Calculated properties

| Crystal | System | Theory | Remark | Acid dissociation constant (pKa) at 25 °C |
|---|---|---|---|---|
| aqueous-phase deprotonation step [ZnCl<sub>2</sub>(H<sub>2</sub>O)<sub>2</sub>] → [ZnCl<sub>2</sub>(OH)(H<sub>2</sub>O)]⁻ + H⁺ | - | PBE0-D3(BJ)/SMD//B3LYP-D4 with no outer waters and a literature proton hydration energy | the same calculation in ωB97M-V/SMD missed its lab check; the method's mean absolute error on like measurements is 4.1 log units | 9.9 |
| aqueous deprotonation reaction [Ni(H<sub>3</sub>SiO<sub>4</sub>)(H<sub>2</sub>O)<sub>5</sub>]⁺ → [Ni(H<sub>3</sub>SiO<sub>4</sub>)(OH)(H<sub>2</sub>O)<sub>4</sub>] + H⁺ | ligand, in any protonation state: silicate | r²SCAN-D4/SMD//B3LYP-D4 with no outer waters and a literature proton hydration energy | the same calculation in ωB97M-V/SMD missed its lab check; the method's mean absolute error on like measurements is 4.0 log units | 9.7 |